Simulation summary

With r2SCAN+U, we obtain for sodium cuprate(III) (NaCuO2) [Pnma] a shear modulus μ of 39 GPa and a Young's modulus (Y) of 98 GPa. Calculations on Li3TaTe4 [P-43m] with DFT-r2SCAN yield a shear modulus μ of 4 GPa and a Young's modulus (Y) of 11 GPa. With DFT-r2SCAN, we obtain for ZnAlF5 [C2/c] a shear modulus μ of 45 GPa and a Young's modulus (Y) of 111 GPa. Calculations on SiSeS [Pmmn] with r2SCAN+rVV10 yield a shear modulus μ of 19 GPa and a Young's modulus (Y) of 49 GPa. With DFT-r2SCAN, we obtain for Y2Au2In [P4/mbm] a shear modulus μ of 35 GPa and a Young's modulus (Y) of 92 GPa. With DFT-r2SCAN, we obtain for Zr3Pd3Sb4 [I-43d] a shear modulus μ of 49 GPa and a Young's modulus (Y) of 129 GPa. With DFT-r2SCAN, we obtain for Na2Ca2N [R-3m] a shear modulus μ of 9 GPa and a Young's modulus (Y) of 23 GPa. Calculations on lithium aluminum oxide (LiAlO2) [Pna21] with DFT-r2SCAN yield a shear modulus μ of 63 GPa and a Young's modulus (Y) of 156 GPa. Calculations on ordered MgSn0.75Ge0.25N2 [Pm] with r2SCAN+rVV10 yield a shear modulus μ of 71 GPa and a Young's modulus (Y) of 183 GPa. Calculations on Zn4Ta2O9 [P-3c1] with DFT-r2SCAN yield a shear modulus μ of 57 GPa and a Young's modulus (Y) of 155 GPa. Calculations on Hf3Mo [R-3m] with DFT-r2SCAN yield a shear modulus μ of 36 GPa and a Young's modulus (Y) of 99 GPa. With DFT-r2SCAN, we obtain for Hf2TiO6 [P42/mnm] a shear modulus μ of 112 GPa and a Young's modulus (Y) of 289 GPa. Calculations on Ti4BN2 [Cmcm] with DFT-r2SCAN yield a shear modulus μ of 148 GPa and a Young's modulus (Y) of 365 GPa. With DFT-r2SCAN, we obtain for magnesium metagermanate ilmenite a shear modulus μ of 108 GPa and a Young's modulus (Y) of 271 GPa. Calculations on Cs2Sb3 [Fmmm] with r2SCAN+rVV10 yield a shear modulus μ of 4 GPa and a Young's modulus (Y) of 12 GPa. Calculations on defect chalcopyrite ZnGa2Se4 [I-4] with r2SCAN+rVV10 yield a shear modulus μ of 29 GPa and a Young's modulus (Y) of 71 GPa. Calculations on ordered LiTa0.75Nb0.25O3 [R3] with DFT-r2SCAN yield a shear modulus μ of 86 GPa and a Young's modulus (Y) of 211 GPa. With DFT-r2SCAN, we obtain for Na2Sr2N [P-3m1] a shear modulus μ of 7 GPa and a Young's modulus (Y) of 18 GPa. Calculations on Tl2PtAs4Se8 [P-1] with r2SCAN+rVV10 yield a shear modulus μ of 9 GPa and a Young's modulus (Y) of 23 GPa. Calculations on half-Heusler TiPdSn [F-43m] with DFT-r2SCAN yield a shear modulus μ of 53 GPa and a Young's modulus (Y) of 141 GPa. Calculations on Sc2Tc3Rh [P63/mmc] with DFT-r2SCAN yield a shear modulus μ of 65 GPa and a Young's modulus (Y) of 175 GPa. With DFT-r2SCAN, we obtain for wurtsalt ZnZrN2 [P3m1] a shear modulus μ of 89 GPa and a Young's modulus (Y) of 231 GPa. With r2SCAN+U, we obtain for Cs3NiO3 [P-1] a shear modulus μ of 10 GPa and a Young's modulus (Y) of 25 GPa. With r2SCAN+rVV10, we obtain for Tl2TiO3 [Pnma] a shear modulus μ of 16 GPa and a Young's modulus (Y) of 42 GPa. Calculations on Ni2Cu8Al [I4/mmm] with DFT-r2SCAN yield a shear modulus μ of 62 GPa and a Young's modulus (Y) of 165 GPa. Calculations on Ag6Ge4Si4BP13 [I-4] with DFT-r2SCAN yield a shear modulus μ of 45.3 GPa and a Young's modulus (Y) of 115 GPa. Calculations on ordered W0.5Mo0.5O2 [Cmmm] with r2SCAN+U yield a shear modulus μ of 100 GPa and a Young's modulus (Y) of 262 GPa. With DFT-r2SCAN, we obtain for Sr6TeO6F6 [R-3] a shear modulus μ of 37.9 GPa and a Young's modulus (Y) of 99 GPa. Calculations on potassium metavanadate (KVO3) [Pbcm] with r2SCAN+U yield a shear modulus μ of 12 GPa and a Young's modulus (Y) of 31 GPa. With r2SCAN+rVV10, we obtain for RuSbAs [Pmn21] a shear modulus μ of 102 GPa and a Young's modulus (Y) of 249 GPa. With DFT-r2SCAN, we obtain for Cu4Pb3Ge [I4/mmm] a shear modulus μ of 18 GPa and a Young's modulus (Y) of 49 GPa. Calculations on ScW2C3 [P63/mmc] with DFT-PBEsol yield a shear modulus μ of 179 GPa and a Young's modulus (Y) of 447 GPa.